Simulation summary

Q: What does HSE give for monoclinic Ga₃AgAsPSe₂ [P2, #3] (P2-ordered)?
A: The density ρ is 5.179 g/cc, the mean distance to the closest neighbouring atom is 2.434 Å, the unit-cell parameter a is 5.583 Å, the b-axis lattice constant is 11.94 Å, the unit cell dimension c is 8.834 Å and the β (conventional cell) is 108.4 degrees.

Task: estimate the GGA-PBEsol result for Fe2NiZnC [P4/mmm].
Answer: density ρ 7.953 g/cc, mean distance to the closest neighbouring atom 2.013 Å, unit-cell parameter a 3.707 Å, unit cell dimension c 3.765 Å and average C-site bond length (6 nearest neighbors) 1.863 Å

Q: What does GGA-PBEsol give for cubic Cd₆Mo [Fm3̄m, #225]?
A: The density ρ is 8.732 g/cc, the mean distance to the closest neighbouring atom is 2.959 Å, the unit-cell parameter a is 8.369 Å and the average Cd-site bond length (10 nearest neighbors) is 2.959 Å.

Task: estimate the r²SCAN result for tetragonal Ni₃CoNb₄Ge₄ [I4̄2m, #121].
Answer: density ρ 8.750 g/cc, mean distance to the closest neighbouring atom 2.466 Å, unit-cell parameter a 5.131 Å, unit cell dimension c 12.93 Å and average Nb-site bond length (9 nearest neighbors) 2.782 Å